Computed values

Formula, Space group, Case, Method, Remark, Result
amorphous HfO2 film surface with an areal OH density of 6.7/nm², -, "H2O adsorbed on a full inhibitor layer of methoxytrimethylsilane (bound by SiMe3(OMe) + H* → SiC3H9* + CH4O; 2.5 per nm²), lateral cell area: 1.19 nm²", ωB97M-V//r2SCAN+rVV10, r2SCAN+rVV10 missed its lab check on layers' densities and losses; one patch of a glass that a learned potential made, ΔE_ads for the molecularly adsorbed state (negative = stable) -1.02 eV
hydrogenated amorphous silicon nitride (SiN:H) with 20% H (modelled as Si44N62H26), -, "one H2O molecule, at one cell's lowest site, centred 2.05 Å from the nearest atom of the undisturbed glass, closest contact H to N 1.86 Å, at rest", r2SCAN+rVV10, "the glass is a bond-switching model; for the intact gas, which may also react with the glass", "largest harmonic wavenumber of the guest species with the host immobilized 3590 cm^-1; 2nd highest harmonic eigenfrequency of the guest with the glass immobilised 3410 cm^-1; guest harm. vib. freq. (3rd highest, glass fixed) 1600 cm^-1; ω_harm of the guest (4th highest mode, fixed host) 700 cm^-1; ω_harm of the guest (5th highest mode, fixed host) 660 cm^-1; ω_harm of the guest (6th highest mode, fixed host) 530 cm^-1"
otherwise H-passivated (110) surface of Ge, -, "band of the Ge-H stretch of GeH bonded to three Ge (2 modes per cell) at the reacting site after the step GeH4(g) → GeH3* + H* (at two bonded surface atoms (bare Ge and bare Ge)), lateral cell size 1.4 nm²", rev-vdW-DF2, the product may have lower forms, average length of the stretching bonds 1.560 Å
amorphous Si3N4 with 4.3 NH2 and 4.3 NH per nm², -, "reaction Ru(tmm)(CO)3 → Ru(tmm)(CO)2* + CO (Ru(tmm)(CO)3 = tricarbonyl(trimethylenemethane)ruthenium) at a full inhibitor layer of hexafluoroacetylacetone (enol) (bound by Hhfac + NH2* → C5HO2F6* + NH3; 1.7 per nm²), 1.16 nm² cell", r2SCAN+rVV10, not checked against measurements; its edge-sharing tetrahedra may be unusually reactive; one patch of a glass that a learned potential made; the slab has a lower form, adsorbed-product state energy with respect to the isolated reactants 1.60 eV; reaction energy from the separated reactants to the separated products 1.30 eV
wurtzite Ga0.75Sc0.25N alloyed with Al at 16.7% of the cation sites, -, "stress-free, Ga28Sc12Al8N48 SQS supercell, one configuration", r2SCAN+rVV10, -, "Q_Bader(Ga), mean 1.65 e; Q_Bader(Al), mean 2.49 e; Q_Bader(Sc), mean 1.89 e; Q_Bader(N), mean -1.85 e"
amorphous indium zinc oxide with an atomic In:Zn ratio of 1:3, -, "O atom (bonded to 4 Zn; 3.74 Å from the defect) at interstitial H (charge +1; as a hydroxyl; nearest metals Zn at 2.3 Å, Zn at 2.3 Å, Zn at 2.5 Å, Zn at 2.5 Å and In at 2.6 Å)", LAK on r2SCAN geometries, such values missed their lab check; a learned potential made the glass, ¹⁷O quadrupole coupling C_Q (eQV_zz/h) 1.79 MHz
amorphous InGaZnO4 (a-InGaZnO4), -, "O atom (of a hydroxyl; neighbours Ga at 1.95 Å (which has 4 O), In at 2.31 Å (5 O), In at 2.37 Å (5 O); H at 0.983 Å; 0.98 Å from the defect) at interstitial H (charge +1; as a hydroxyl; nearest metals Ga at 2.4 Å, Ga at 2.6 Å, In at 2.7 Å, In at 2.8 Å and In at 2.8 Å)", LAK with a full core hole on r2SCAN geometries, such values missed their lab check; a learned potential made the glass, O K-edge onset energy relative to that of the same atom in the defect-free cell 2.26 eV; O K-edge NEXAFS centroid shift referenced to the same atom without the defect 0.93 eV
MoSi2, I4/mmm, "free-standing 0.77 nm diameter [001] nanowire, 27 atoms per repeat, as Mo9Si18", RPBE on rescaled r2SCAN geometries, not checked against measurements, energy ΔE above the bulk crystalline phase (T = 0 K) 0.885 eV atom⁻¹; effective surface energy γ_eff at 0 K (excess energy per nominal area) 2.00 J m⁻²
water attack facilitated by H2SO4(aq) on the SiN_x model cluster Si(NH2)3-N(SiH3)2 with rupture of the Si–N bond, -, "extra explicit H2O: 3, etchant: 1 mol/L, preassociated, mechanism: associative", ωB97M-V/SMD//B3LYP-D4, "this method missed its lab check; the change with temperature is unreliable; probably overstates the barrier, as another protonated group would leave first; ωB97M-V's Si-N barriers are far below those from measured etch rates", "overall free-energy barrier ΔG‡ (80 °C, largest climb from the reactants or any earlier minimum, even an off-pathway one) 89.9 kJ/mol; log10 of the per-bond transition state theory rate in s⁻¹ at 80 °C with 1 M preformed etchant complex -0.4; overall free-energy barrier ΔG‡ (160 °C, largest climb from the reactants or any earlier minimum, even an off-pathway one) 90.9 kJ/mol; log10 of the per-bond transition state theory rate in s⁻¹ at 160 °C with 1 M preformed etchant complex 2.0"
aqueous cleavage of the Si-O bond of Si(OH)2(O⁻)-OSiH3 (a cluster model of SiO2 in an alkali) by OH⁻, -, "with 3 extra explicit water molecules and 1 M etchant, via an associative route", LC-ωPBE-D3(BJ)/SMD//B3LYP-D4, this method missed its lab check; continuum solvation is poor at so high a charge, "overall free-energy barrier ΔG‡ (25 °C, largest climb from the reactants or any earlier minimum) 61.0 kJ/mol; log10 of the per-bond transition state theory rate in s⁻¹ at 25 °C in 1 M etchant 2.1"
the aqueous cleavage of the Si-H bond of Si(OSiH3)3-H (a cluster model of silicon's native oxide) by two HF, -, "3 further explicit waters, etchant at 1 mol/L, its parts already together, associative path", ωB97M-V/C-PCM//B3LYP-D4, this method missed its lab check; the change with temperature is unreliable, log10 of the per-bond transition state theory rate in s⁻¹ at 80 °C with 1 M preformed etchant complex -4.4
RuH(PF2)(PF3)2* → RuH(PF2)(PF3)* + PF3* on Ru(0001), -, -, rev-vdW-DF2, an earlier saddle may be higher, "transition-state Ru–P bond length for the bond being broken 3.45 Å; absolute value of the transition-state imaginary frequency, frozen slab 73 cm^-1; net atomic Bader charges summed over the adsorbate in the transition state -0.60 e; ΔZPE‡ (forward) -0.05 eV"